According to r2SCAN+U, Cu3SnBr2F6 (C2/m) has an electrons per atom (filled shells, Br 4p) of 5.5, a band centre from the Fermi level (filled shells, Br 4p) of -2.77 eV, an electrons per atom (filled shells, F 2p) of 5.6 and a band centre from the Fermi level (filled shells, F 2p) of -5.28 eV. At the HSE06 level, CoTi(SO4)3 (Cc) shows a computed least direct gap of 3.03 eV.